DFT results

formula & symmetry & system & theory & result \\
\hline
LiBa2ReN4 & P21/m & C on N's site, site 2e at 0.38 0.25 0.63 & r2SCAN with HSE06 band edges & 300 K emission peak width (FWHM) for capture of a CBM electron by the 0 charge state 0.41 eV \\
FeUSe3 & Cmcm & (010) surface, ending in half a plane of Fe over Se & DFT (r2SCAN) & position of filled surface states above the valence band edge 0.10 eV; directionally averaged tensile surface stress -1.9 N/m \\